Calculated properties

clean Cu(110), ordered monolayer of the amine C8H19N (R-NH2 → RNH2*, R = octyl), packing density 3.72 molecules/nm², 1 per supercell; BEEF-vdW on rev-vdW-DF2 geometries (remark: this kind of calculation missed its lab check; such changes were mostly too negative; a thicker slab binds a little more weakly); change in work function after coating (Δφ): -2.02 eV
bare Ta(110), ordered monolayer of the thiol C12H10S (R-SH → RS* + ½ H2, R = biphenyl-4-yl), 4.35 molecules per nm², 2 per cell; rev-vdW-DF2 (remark: this kind of calculation missed its lab check; such changes were mostly too negative); change in work function after coating (Δφ): -1.95 eV
4H-polytype SiC(0001) with every topmost Si atom bearing one OH, ordered monolayer of the aminosilane C10H16F9NSi (O-H* + R-SiMe2(NMe2) → O-SiMe2R* + HNMe2, R = 1H,1H,2H,2H-perfluorohexyl), packing density 3.05 molecules/nm², 1 per supercell; optB88-vdW on rev-vdW-DF2 geometries (remark: this kind of calculation missed its lab check; on the hexagonally stacked one of this polytype's two terraces; such changes were mostly too negative; the uncoated slab has two close forms, which differ in work function); WF shift vs. uncoated substrate (flat-band vacuum-level step): 1.37 eV
bare RuO2(110) surface, ordered monolayer of the phosphonic acid C18H39O3P (R-PO(OH)2 → RPO3H* + H*, R = octadecyl, H* on a surface anion), packing density 2.55 molecules/nm², 1 per supercell; rev-vdW-DF2 (remark: this kind of calculation missed its lab check; r2SCAN+rVV10's magnetism here may be an artefact; such changes were mostly too negative; without spin, though the layer may be magnetic); change in work function after coating (Δφ): -0.72 eV
bare Ir(111), ordered monolayer of the thiol C11H22S (R-SH → RS* + ½ H2, R = undec-10-enyl), 3.93 molecules per nm², 1 per cell; r2SCAN+rVV10 on rev-vdW-DF2 geometries (remark: this kind of calculation missed its lab check; such changes were mostly too negative); change in work function after coating (Δφ): -1.67 eV
uncovered β-Ga2O3 (010) surface, ordered monolayer of the thiol C8H18S (R-SH → RS* + H*, R = octyl, H* on a surface anion), packing density 4.37 molecules/nm², 3 per supercell; optB88-vdW on rev-vdW-DF2 geometries (remark: this kind of calculation missed its lab check; such changes were mostly too negative); WF shift vs. uncoated substrate (flat-band vacuum-level step): -1.44 eV
pristine (10-10) surface of wurtzite ZnO, ordered monolayer of the alcohol C12H26O (R-OH → RO* + H*, R = dodecyl, H* on a surface anion), packing density 3.98 molecules/nm², 2 per supercell; r2SCAN+rVV10 on rev-vdW-DF2 geometries (remark: this kind of calculation missed its lab check; such changes were mostly too negative; protons moved, so the layer isn't quite the equation's product); WF shift vs. uncoated substrate (flat-band vacuum-level step): -0.95 eV
clean Ni(111), ordered monolayer of the carboxylic acid C11H5F17O2 (R-COOH → RCOO* + ½ H2, R = 1H,1H,2H,2H-perfluorodecyl), packing density 2.75 molecules/nm², 1 per supercell; BEEF-vdW on rev-vdW-DF2 geometries (remark: this kind of calculation missed its lab check; such changes were mostly too negative); change in work function after coating (Δφ): 0.52 eV
bare TiC(100), ordered monolayer of the phosphonic acid C12H27O3P (R-PO(OH)2 → RPO3H* + ½ H2, R = dodecyl), 4.29 molecules per nm², 2 per cell; r2SCAN+rVV10 on rev-vdW-DF2 geometries (remark: this kind of calculation missed its lab check; such changes were mostly too negative); change in work function after coating (Δφ): -0.22 eV
clean Pt(111), ordered monolayer of the phosphonic acid C12H27O3P (R-PO(OH)2 → RPO3* + H2, R = dodecyl), packing density 5 molecules/nm², 1 per supercell; rev-vdW-DF2 (remark: this kind of calculation missed its lab check; such changes were mostly too negative); change in work function after coating (Δφ): -1.78 eV
clean Al(111), ordered monolayer of the thiol C11H24S (R-SH → RS* + ½ H2, R = undecyl), packing density 3.63 molecules/nm², 1 per supercell; optB88-vdW on rev-vdW-DF2 geometries (remark: this kind of calculation missed its lab check; such changes were mostly too negative; noisy by about 0.05 eV; a thicker slab binds a little more weakly); change in work function after coating (Δφ): -0.78 eV
bare Co(0001), ordered monolayer of the thiol C18H38S (R-SH → RS* + ½ H2, R = octadecyl), 4.76 molecules per nm², 1 per cell; rev-vdW-DF2 (remark: this kind of calculation missed its lab check; such changes were mostly too negative); change in work function after coating (Δφ): -1.86 eV
bare RuAl(110) surface, ordered monolayer of the thiol C6HF5S (R-SH → RS* + ½ H2, R = pentafluorophenyl), packing density 3.19 molecules/nm², 2 per supercell; BEEF-vdW on rev-vdW-DF2 geometries (remark: this kind of calculation missed its lab check; r2SCAN+rVV10's magnetism here may be an artefact; such changes were mostly too negative); change in work function after coating (Δφ): 0.41 eV
bare hexagonal La2O3(0001), ordered monolayer of the amine C4H11N (R-NH2 → RNH2*, R = butyl), packing density 4.99 molecules/nm², 2 per supercell; rev-vdW-DF2 (remark: this kind of calculation missed its lab check; such changes were mostly too negative); WF shift vs. uncoated substrate (flat-band vacuum-level step): -1.48 eV
clean Pd(111), ordered monolayer of the phosphonic acid C6H7O3P (R-PO(OH)2 → RPO3H* + ½ H2, R = phenyl), packing density 4.36 molecules/nm², 2 per supercell; optB88-vdW on rev-vdW-DF2 geometries (remark: this kind of calculation missed its lab check; r2SCAN+rVV10's magnetism here may be an artefact; such changes were mostly too negative; noisy by about 0.05 eV; without spin, though the layer may be magnetic); change in work function after coating (Δφ): -1.75 eV
bare AlN(10-10) surface, ordered monolayer of the carboxylic acid C5H10O2 (R-COOH → RCOO* + H*, R = butyl, H* on a surface anion), packing density 2.59 molecules/nm², 2 per supercell; BEEF-vdW on rev-vdW-DF2 geometries (remark: this kind of calculation missed its lab check; such changes were mostly too negative); WF shift vs. uncoated substrate (flat-band vacuum-level step): -1.53 eV
bare CoSi2(111), ending in a Si-Co-Si trilayer, ordered monolayer of the carboxylic acid C7H6O2 (R-COOH → RCOO* + ½ H2, R = phenyl), packing density 3.28 molecules/nm², 2 per supercell; optB88-vdW on rev-vdW-DF2 geometries (remark: this kind of calculation missed its lab check; such changes were mostly too negative; noisy by about 0.05 eV); change in work function after coating (Δφ): -2.31 eV
clean Nb(110), ordered monolayer of the carboxylic acid C9H18O2 (R-COOH → RCOO* + ½ H2, R = octyl), packing density 5.21 molecules/nm², 2 per supercell; optB88-vdW on rev-vdW-DF2 geometries (remark: this kind of calculation missed its lab check; such changes were mostly too negative; noisy by about 0.05 eV; a carboxylate has bent over, and binds through its carbon too); change in work function after coating (Δφ): -1.10 eV
uncoated rutile-phase SnO2(110), ordered monolayer of the carboxylic acid C13H26O2 (R-COOH → RCOO* + H*, R = dodecyl, H* on a surface anion), packing density 3.11 molecules/nm², 2 per supercell; r2SCAN+rVV10 on rev-vdW-DF2 geometries (remark: this kind of calculation missed its lab check; sensitive to the slab's thickness; such changes were mostly too negative); WF shift vs. uncoated substrate (flat-band vacuum-level step): -1.79 eV
clean Ag(111), ordered monolayer of the carboxylic acid C7HF5O2 (R-COOH → RCOO* + ½ H2, R = pentafluorophenyl), packing density 2.78 molecules/nm², 1 per supercell; optB88-vdW on rev-vdW-DF2 geometries (remark: this kind of calculation missed its lab check; such changes were mostly too negative; noisy by about 0.05 eV); change in work function after coating (Δφ): 0.76 eV
clean alpha-Al2O3 (1-102), ordered monolayer of the sulfonic acid C18H38O3S (R-SO3H → RSO3* + H*, R = octadecyl, H* on a surface anion), packing density 4.11 molecules/nm², 1 per supercell; r2SCAN+rVV10 on rev-vdW-DF2 geometries (remark: this kind of calculation missed its lab check; such changes were mostly too negative); WF shift vs. uncoated substrate (flat-band vacuum-level step): -1.10 eV
bare NiAl(110) surface, ordered monolayer of the thiol C7H8S (R-SH → RS* + ½ H2, R = benzyl), packing density 4.33 molecules/nm², 2 per supercell; r2SCAN+rVV10 on rev-vdW-DF2 geometries (remark: this kind of calculation missed its lab check; such changes were mostly too negative); change in work function after coating (Δφ): -1.50 eV
bare θ-TaN(0001), ending in Ta, ordered monolayer of the carboxylic acid C9H18O2 (R-COOH → RCOO* + ½ H2, R = octyl), 3.84 molecules per nm², 2 per cell; rev-vdW-DF2 (remark: this kind of calculation missed its lab check; such changes were mostly too negative; a carboxylate has bent over, and binds through its carbon too); change in work function after coating (Δφ): -2.35 eV
clean Au(111), ordered monolayer of the sulfonic acid C12H26O3S (R-SO3H → RSO3* + ½ H2, R = dodecyl), packing density 3.43 molecules/nm², 1 per supercell; r2SCAN+rVV10 on rev-vdW-DF2 geometries (remark: this kind of calculation missed its lab check; such changes were mostly too negative; without the herringbone reconstruction); change in work function after coating (Δφ): 0.84 eV
bare Mo(110), ordered monolayer of the amine C6H7N (R-NH2 → RNH2*, R = phenyl), 4.09 molecules per nm², 2 per cell; BEEF-vdW on rev-vdW-DF2 geometries (remark: this kind of calculation missed its lab check; such changes were mostly too negative); change in work function after coating (Δφ): -1.99 eV
clean Ru(0001), ordered monolayer of the amine C18H39N (R-NH2 → RNH2*, R = octadecyl), packing density 3.97 molecules/nm², 1 per supercell; r2SCAN+rVV10 on rev-vdW-DF2 geometries (remark: this kind of calculation missed its lab check; such changes were mostly too negative); change in work function after coating (Δφ): -2.83 eV
clean Rh(111), ordered monolayer of the thiol C10H5F17S (R-SH → RS* + ½ H2, R = 1H,1H,2H,2H-perfluorodecyl), packing density 2.3 molecules/nm², 1 per supercell; BEEF-vdW on rev-vdW-DF2 geometries (remark: this kind of calculation missed its lab check; such changes were mostly too negative); change in work function after coating (Δφ): -0.09 eV
uncoated rutile-phase TiO2(110), ordered monolayer of the thiol C6HF5S (R-SH → RS* + H*, R = pentafluorophenyl, H* on a surface anion), packing density 3.49 molecules/nm², 2 per supercell; BEEF-vdW on rev-vdW-DF2 geometries (remark: this kind of calculation missed its lab check; sensitive to the slab's thickness; such changes were mostly too negative; not every molecule is bonded to the surface; protons moved, so the layer isn't quite the equation's product); WF shift vs. uncoated substrate (flat-band vacuum-level step): 0.78 eV
bare Ti(0001), ordered monolayer of the carboxylic acid C13H26O2 (R-COOH → RCOO* + ½ H2, R = dodecyl), 3.85 molecules per nm², 2 per cell; rev-vdW-DF2 (remark: this kind of calculation missed its lab check; r2SCAN+rVV10's magnetism here may be an artefact; such changes were mostly too negative; a carboxylate has bent over, and binds through its carbon too; without spin, though the layer may be magnetic); change in work function after coating (Δφ): -1.44 eV
H–Si(110) (one H on each surface Si), ordered monolayer of the alkene C8H8 (Si-H* + R-CH=CH2 → Si-CH2CH2R*, R = phenyl), packing density 4.79 molecules/nm², 2 per supercell; rev-vdW-DF2 (remark: this kind of calculation missed its lab check; such changes were mostly too negative); WF shift vs. uncoated substrate (flat-band vacuum-level step): -0.57 eV
bare tetragonal SrTiO3(001), TiO2-ended, ordered monolayer of the sulfonic acid C8H18O3S (R-SO3H → RSO3* + H*, R = octyl, H* on a surface anion), packing density 3.3 molecules/nm², 1 per supercell; BEEF-vdW on rev-vdW-DF2 geometries (remark: this kind of calculation missed its lab check; such changes were mostly too negative); WF shift vs. uncoated substrate (flat-band vacuum-level step): -1.06 eV
clean monoclinic ZrO2(-111), ordered monolayer of C6H6O (R-OH → RO* + H*, R = phenyl, H* on a surface anion), packing density 2.25 molecules/nm², 1 per supercell; optB88-vdW on rev-vdW-DF2 geometries (remark: this kind of calculation missed its lab check; such changes were mostly too negative); WF shift vs. uncoated substrate (flat-band vacuum-level step): -0.53 eV